1. missing O atom near the interface of an Al2O3 film on GaN(0001), a-Al2O3/GaN(0001) Ga-face, interface 1, 2.7 Å into the a-Al2O3: r2SCAN (remark: one site in one model; one charge is only metastable; includes a wider rearrangement of the stack; the carrier is trapped on other atoms nearby; a lower structure may be missing; the same calculation in HSE06 missed its lab check) +2/+1 trap level above the GaN valence band edge 3.29 eV
2. Ga vacancy near the interface between SiO2 and GaN(1-100), in GaN, 4.3 Å from interface 2, bonded to 4 N atoms: TASK (remark: one site in one model; the same calculation in HSE06 missed its lab check) 0/-1 trap level above the GaN valence band edge 0.83 eV, -1/-2 trap level above the GaN valence band edge 1.36 eV, -2/-3 trap level above the GaN valence band edge 1.91 eV
3. Ga substituting for Si near the Si3N4/GaN interfaces on both polar faces, 0.8 Å into the amorphous Si3N4 from interface 2, the N face, (000-1), of GaN against Si3N4, at a site bonded to 4 N: TASK (remark: one site in one model; one charge is only metastable; the glass itself may hold the carrier; the same calculation in HSE06 missed its lab check) 0/-1 trap level above the GaN valence band edge 0.35 eV